Calculated properties

According to HSE06 ΔSCF on r²SCAN+rVV10 geometries, a surface Hf atom (bonded to 5 O and F, and to Br of the adsorbate; 3.2 Å below the adsorbate-free surface's top heavy atom) beside reacted HBr (split into Br (on Hf) and H (on O)) on amorphous HfO<sub>2</sub> bearing 6.7 fluorine atoms per square nanometer (coverage 0.84 per nm²) (remark: its lab check passed, but had no case like this; one small patch, and a learned potential made the glass; the surface is metastable, as it has a lower form; other products may be lower; less sure for a transition metal in a compound) has a core-level Hf 4f7/2 binding-energy shift (relative to the substrate's own line) of 0.51 eV.